Simulation summary

| compound | space group | case | lab value | method | calculated energy band gap [eV] |
|---|---|---|---|---|---|
| Ti2RuSi2 | No. 127 | ε_[100] = -1.6%, uniaxial | - | revTPSS | 0.00 |
| AgGaS2 | No. 166 | +0.75% [11-20]/[1-100] shear strain | unstrained AgGaS2 (I-42d): band gap 2.7 eV | GW (G0W0 from r2SCAN) | 1.82 |